DFT results

| Formula | Space group | Case | Theory | Remark | Result |
|---|---|---|---|---|---|
| cubic ordered Ga0.25Al0.75P | P-43m, No. 215 | Ru interstitial (Ru_i), an ordered alloy, with the pure elements as reservoirs | r²SCAN with HSE06 band edges | a lower state may be missing; not checked against measurements | defect formation energy with EF halfway between the VBM and CBM 2.33 eV; lowest-formation-energy charge state at midgap 1 e |
| zinc blende ZnS | - | P substituting for Zn (PZn), with the pure elements as reservoirs | hybrid DFT (HSE06) | not checked against measurements | defect formation energy with EF halfway between the VBM and CBM 4.29 eV; lowest-formation-energy charge state at midgap 1 e; formation energy E_f of the defect with charge +3 for a Fermi level at the top of the valence band 0.81 eV; formation energy E_f of the defect with charge +1 for a Fermi level at the top of the valence band 2.61 eV; formation energy E_f of the defect with charge 0 for a Fermi level at the top of the valence band 4.51 eV; formation energy E_f of the defect with charge -1 for a Fermi level at the top of the valence band 7.12 eV |
| Mg3CdTe4 | P-43m | Co on Mg's site, an ordered alloy, with the pure elements as reservoirs | r²SCAN+rVV10 with HSE06 band edges | not checked against measurements | defect formation energy with EF halfway between the VBM and CBM 2.33 eV; lowest-formation-energy charge state at midgap 0.00 e |
| rock salt lead selenide | - | N substituting for Se (NSe), with the pure elements as reservoirs | hybrid DFT (HSE06) | not checked against measurements | defect formation energy with EF halfway between the VBM and CBM 3.70 eV; lowest-formation-energy charge state at midgap -1 e; formation energy E_f of the defect with charge -1 for a Fermi level at the top of the valence band 4.06 eV |
| ordered Hf0.5Zr0.5O2 | Cmmm, No. 65 | Rh substituting for Hf (RhHf), with the pure elements as reservoirs | hybrid DFT (HSE06) | a hybrid suits this metal reservoir poorly; not checked against measurements | defect formation energy with EF halfway between the VBM and CBM 8.40 eV; lowest-formation-energy charge state at midgap -1 e; formation energy E_f of the defect with charge +1 for a Fermi level at the top of the valence band 8.38 eV; formation energy E_f of the defect with charge 0 for a Fermi level at the top of the valence band 9.36 eV; formation energy E_f of the defect with charge -1 for a Fermi level at the top of the valence band 11.08 eV; formation energy E_f of the defect with charge -2 for a Fermi level at the top of the valence band 14.95 eV |
| BiSbTe3 | P2/m | Si on Te's site, an ordered alloy, on the 2n site with 1 Sb + 2 Bi neighbours at a mean 3.04 Å, with the pure elements as reservoirs | hybrid DFT (HSE06) | an unsure finite-size correction; not checked against measurements | defect formation energy with EF halfway between the VBM and CBM 1.96 eV; lowest-formation-energy charge state at midgap -2 e; formation energy E_f of the defect with charge 0 for a Fermi level at the top of the valence band 2.12 eV; formation energy E_f of the defect with charge -2 for a Fermi level at the top of the valence band 2.60 eV |
| cubic ordered Mg0.125Zn0.875Se | F-43m, No. 216 | Rh substituting for Zn (RhZn), an ordered alloy, on the 4b site with 4 Se neighbours at a mean 2.47 Å, with the pure elements as reservoirs | rev-vdW-DF2 with HSE06 band edges | not checked against measurements | defect formation energy with EF halfway between the VBM and CBM 2.75 eV; lowest-formation-energy charge state at midgap 0.00 e |
| tetragonal ordered In0.5Al0.5P | P-4m2, No. 115 | Sc substituting for Al (ScAl), with the pure elements as reservoirs | hybrid DFT (HSE06) | a hybrid suits this metal reservoir poorly; not checked against measurements | defect formation energy with EF halfway between the VBM and CBM -0.62 eV; lowest-formation-energy charge state at midgap 0.00 e; formation energy E_f of the defect with charge 0 for a Fermi level at the top of the valence band -0.62 eV |
| alpha-antimony telluride | - | Ir substituting for Sb (IrSb), with the pure elements as reservoirs | r²SCAN+rVV10 with HSE06 band edges | an unsure finite-size correction; not checked against measurements | defect formation energy with EF halfway between the VBM and CBM 0.22 eV; lowest-formation-energy charge state at midgap 0.00 e |
| cubic ordered AlSb0.125As0.875 | F-43m, No. 216 | Cd substituting for Al (CdAl), an ordered alloy, on the 16e site with 3 As + 1 Sb neighbours at a mean 2.49 Å, with the pure elements as reservoirs | rev-vdW-DF2 with HSE06 band edges | not checked against measurements | defect formation energy with EF halfway between the VBM and CBM 1.45 eV; lowest-formation-energy charge state at midgap -1 e |
| ferroelectric lithium niobate | - | Re substituting for Nb (ReNb), with the pure elements as reservoirs | r²SCAN with HSE06 band edges | not checked against measurements | defect formation energy with EF halfway between the VBM and CBM 3.58 eV; lowest-formation-energy charge state at midgap 2 e |
| hawleyite (cadmium sulfide) | - | Bi substituting for Cd (BiCd), with the pure elements as reservoirs | rev-vdW-DF2 with HSE06 band edges | not checked against measurements | defect formation energy with EF halfway between the VBM and CBM 0.98 eV; lowest-formation-energy charge state at midgap 1 e |
| monoclinic ordered In0.125Al0.875N | Cm, No. 8 | Ba substituting for In (BaIn), an ordered alloy, with the pure elements as reservoirs | hybrid DFT (HSE06) | not checked against measurements | defect formation energy with EF halfway between the VBM and CBM 3.83 eV; lowest-formation-energy charge state at midgap -1 e; formation energy E_f of the defect with charge +3 for a Fermi level at the top of the valence band 3.14 eV; formation energy E_f of the defect with charge +1 for a Fermi level at the top of the valence band 3.30 eV; formation energy E_f of the defect with charge 0 for a Fermi level at the top of the valence band 4.34 eV; formation energy E_f of the defect with charge -1 for a Fermi level at the top of the valence band 6.10 eV |
| HfSiO4 | I41/amd | Er on Hf's site, with the pure elements as reservoirs | hybrid DFT (HSE06) | a lower state may be missing; a hybrid suits this metal reservoir poorly; the guest's 4f shell is frozen; not checked against measurements | defect formation energy with EF halfway between the VBM and CBM 0.42 eV; lowest-formation-energy charge state at midgap -1 e; formation energy E_f of the defect with charge +1 for a Fermi level at the top of the valence band 3.29 eV; formation energy E_f of the defect with charge -1 for a Fermi level at the top of the valence band 4.04 eV |
| GaAl7N8 | Cm | Pb on Al's site, an ordered alloy, on the 2a site with 4 N neighbours at a mean 1.90 Å, with the pure elements as reservoirs | hybrid DFT (HSE06) | not checked against measurements | defect formation energy with EF halfway between the VBM and CBM 6.48 eV; lowest-formation-energy charge state at midgap 1 e; formation energy E_f of the defect with charge +1 for a Fermi level at the top of the valence band 3.86 eV; formation energy E_f of the defect with charge 0 for a Fermi level at the top of the valence band 7.25 eV; formation energy E_f of the defect with charge -1 for a Fermi level at the top of the valence band 10.80 eV |
| YAl3N4 | Cm | Sc on Al's site, an ordered alloy, on the 2a site with 4 N neighbours at a mean 1.95 Å, with the pure elements as reservoirs | r²SCAN with HSE06 band edges | not checked against measurements | defect formation energy with EF halfway between the VBM and CBM -0.96 eV; lowest-formation-energy charge state at midgap 0.00 e |
| Zn2SnO4 | P4122 | As on Sn's site, with the pure elements as reservoirs | r²SCAN with HSE06 band edges | not checked against measurements | defect formation energy with EF halfway between the VBM and CBM 0.91 eV; lowest-formation-energy charge state at midgap 1 e |
| bromellite (beryllium oxide) | - | W substituting for Be (WBe), with the pure elements as reservoirs | r²SCAN with HSE06 band edges | not checked against measurements | defect formation energy with EF halfway between the VBM and CBM 10.49 eV; lowest-formation-energy charge state at midgap 1 e |
| cubic ordered Ga0.875Al0.125As | F-43m, No. 216 | Sn substituting for As (SnAs), an ordered alloy, on the 16e site with 4 Ga neighbours at a mean 2.46 Å, with the pure elements as reservoirs | rev-vdW-DF2 with HSE06 band edges | not checked against measurements | defect formation energy with EF halfway between the VBM and CBM 1.58 eV; lowest-formation-energy charge state at midgap -1 e |
| α-bismuth selenide | - | Si interstitial (Si_i), with the pure elements as reservoirs | hybrid DFT (HSE06) | a lower state may be missing; not checked against measurements | defect formation energy with EF halfway between the VBM and CBM -0.24 eV; lowest-formation-energy charge state at midgap 4 e; formation energy E_f of the defect with charge +4 for a Fermi level at the top of the valence band -1.91 eV; formation energy E_f of the defect with charge +2 for a Fermi level at the top of the valence band -0.57 eV |
| MgZnSe2 | P-4m2 | Cu on Zn's site, an ordered alloy, with the pure elements as reservoirs | rev-vdW-DF2 with HSE06 band edges | not checked against measurements | defect formation energy with EF halfway between the VBM and CBM 1.57 eV; lowest-formation-energy charge state at midgap -1 e |
| cubic ordered In0.25Al0.75P | P-43m, No. 215 | Sn substituting for Al (SnAl), an ordered alloy, with the pure elements as reservoirs | rev-vdW-DF2 with HSE06 band edges | not checked against measurements | defect formation energy with EF halfway between the VBM and CBM 1.48 eV; lowest-formation-energy charge state at midgap 1 e |
| cubic ordered Mg0.25Zn0.75Se | P-43m, No. 215 | In substituting for Mg (InMg), an ordered alloy, with the pure elements as reservoirs | hybrid DFT (HSE06) | not checked against measurements | defect formation energy with EF halfway between the VBM and CBM 1.37 eV; lowest-formation-energy charge state at midgap 1 e; formation energy E_f of the defect with charge +1 for a Fermi level at the top of the valence band 0.05 eV |
| body-centered tetragonal niobium dioxide | I4_1/a, No. 88 | F substituting for O (FO), on the 16f site with 3 Nb neighbours at a mean 2.08 Å, with the pure elements as reservoirs | r²SCAN with HSE06 band edges | a lower state may be missing; not checked against measurements | defect formation energy with EF halfway between the VBM and CBM -0.17 eV; lowest-formation-energy charge state at midgap 1 e |
| PbZrO3 | Pbam | interstitial Mn, with the pure elements as reservoirs | rev-vdW-DF2 with HSE06 band edges | a lower state may be missing; not checked against measurements | defect formation energy with EF halfway between the VBM and CBM 0.10 eV; lowest-formation-energy charge state at midgap 3 e |
| cubic ordered Ga0.75Al0.25P | P-43m, No. 215 | Pd interstitial (Pd_i), an ordered alloy, with the pure elements as reservoirs | rev-vdW-DF2 with HSE06 band edges | a lower state may be missing; not checked against measurements | defect formation energy with EF halfway between the VBM and CBM 1.18 eV; lowest-formation-energy charge state at midgap 0.00 e |
| monoclinic ordered Sc0.125Al0.875N | Cm, No. 8 | Bi substituting for Sc (BiSc), an ordered alloy, with the pure elements as reservoirs | hybrid DFT (HSE06) | a hybrid suits this metal reservoir poorly; not checked against measurements | defect formation energy with EF halfway between the VBM and CBM 7.65 eV; lowest-formation-energy charge state at midgap 1 e; formation energy E_f of the defect with charge +2 for a Fermi level at the top of the valence band 2.68 eV; formation energy E_f of the defect with charge +1 for a Fermi level at the top of the valence band 4.98 eV; formation energy E_f of the defect with charge 0 for a Fermi level at the top of the valence band 7.86 eV; formation energy E_f of the defect with charge -1 for a Fermi level at the top of the valence band 12.73 eV |
| monoclinic arsenic triselenide (As2Se3) | C2/m, No. 12 | Be substituting for As (BeAs), on the 4i site with 6 Se neighbours at a mean 2.68 Å, with the pure elements as reservoirs | hybrid DFT (HSE06) | not checked against measurements | defect formation energy with EF halfway between the VBM and CBM -1.13 eV; lowest-formation-energy charge state at midgap -1 e; formation energy E_f of the defect with charge +1 for a Fermi level at the top of the valence band -1.04 eV; formation energy E_f of the defect with charge -1 for a Fermi level at the top of the valence band -0.62 eV |
| tetragonal ordered AlSb0.5As0.5 | P-4m2, No. 115 | Ge substituting for Sb (GeSb), an ordered alloy, with the pure elements as reservoirs | hybrid DFT (HSE06) | not checked against measurements | defect formation energy with EF halfway between the VBM and CBM 0.85 eV; lowest-formation-energy charge state at midgap -1 e; formation energy E_f of the defect with charge -1 for a Fermi level at the top of the valence band 1.52 eV |
| tetragonal lead titanate | P4mm, No. 99 | Ar interstitial (Ar_i), with the pure elements as reservoirs | r²SCAN with HSE06 band edges | a lower state may be missing; the guest may have taken a host atom's site; not checked against measurements | defect formation energy with EF halfway between the VBM and CBM 5.22 eV; lowest-formation-energy charge state at midgap 0.00 e |
| rhombohedral barium titanate | - | Mg substituting for Ti (MgTi), with the pure elements as reservoirs | hybrid DFT (HSE06) | a hybrid suits this metal reservoir poorly; not checked against measurements | defect formation energy with EF halfway between the VBM and CBM 3.72 eV; lowest-formation-energy charge state at midgap -2 e; formation energy E_f of the defect with charge +1 for a Fermi level at the top of the valence band 5.56 eV; formation energy E_f of the defect with charge 0 for a Fermi level at the top of the valence band 6.09 eV; formation energy E_f of the defect with charge -2 for a Fermi level at the top of the valence band 7.88 eV |
| orthorhombic tantalum(V) nitride (Ta3N5) | Cmcm, No. 63 | Ag substituting for Ta (AgTa), on the 8f site with 6 N neighbours at a mean 2.09 Å, with the pure elements as reservoirs | rev-vdW-DF2 with HSE06 band edges | not checked against measurements | defect formation energy with EF halfway between the VBM and CBM 8.15 eV; lowest-formation-energy charge state at midgap 2 e |